formula, symmetry, system, functional, E_vac − E_CBM [eV]
T-YTaO4, I41/a, "(101) surface, ending in O over Y, from the bulk band edges", HSE06 hybrid DFT, 0.37
GaAl3O6, R-3, "(0001) surface, ending in Al over 3 O, Al and Al, from the bulk band edges", r2SCAN meta-GGA, 1.28
KNa2BN2, No. 139, "(110) surface plane, terminated by half a plane of Na over KBN2, from the bulk band edges", r2SCAN meta-GGA, -0.57
RbTiBr3, P-1, "(001) surface, ending in RbBr over 2 Br, from the bulk band edges", r²SCAN+U+rVV10, 2.00
LaCu7O12, No. 204, "(100) surface plane, terminated by LaCu3O4 over 2 O, from the bulk band edges", HSE06 hybrid DFT, 4.08
wolframite-type InVO4, P2/c, "(001) surface, ending in O over O, from the bulk band edges", HSE06 hybrid DFT, 6.16
HfTi2Ni4Sb4, No. 121, "(110) surface plane, terminated by Ni over Ti2Sb2, from the bulk band edges", r2SCAN meta-GGA, 3.94
huntite-type yttrium aluminium borate, -, "(11-23) surface plane, terminated by 3 O over B, from the bulk band edges", HSE06 hybrid DFT, 1.07